Calculated properties

[r²SCAN] AuCa4N2Sn (Amm2, no. 38), (010) facet, 5.2 Å thick: work function = 3.0 eV
[r2SCAN+rVV10] OPb2Ti6 (P-3m1, no. 164), (10-10) facet, 10.3 Å thick: work function = 4.1 eV
[HSE06] IrNi5Zn6 (Cmmm, no. 65), (010) facet, 6.1 Å thick: work function = 4.5 eV
[optB88-vdW] Ga2MgSrZn (I-4m2, no. 119), (100) facet, 6.5 Å thick: work function = 3.0 eV
[HSE12s] GaGe2MgSr (I-4m2, no. 119), (100) facet, 8.6 Å thick: work function = 3.5 eV
[WC] CuGeHf2, (010) film, ~8 Å thick, indexed on the ordered crystal's axes, outermost Cu replaced by Au: work function = 4.2 eV
[OFR2] AgGeS2Se (C2/m, no. 12), sheet, layer count 2: work function = 5.4 eV
[HSE06] AlSr, (10-10) film, thickness of about 12 Å, with substitution of the outermost Al by Zn: work function = 2.7 eV
[HSE06] Al3NiY (Pnma, no. 62), (001) facet, 10.6 Å thick: work function = 2.9 eV
[GAM] Ni4Sn2YZn (R-3m, no. 166), (11-20) facet, 8.4 Å thick: work function = 4.1 eV
[PBEsol+SOC] CrRh4 (I4/m, no. 87), (110) facet, 4.2 Å thick: work function = 4.6 eV
[HSE06] BaMgAuAg (R3m), (11-20) surface, 7.1 Å film: work function = 3.0 eV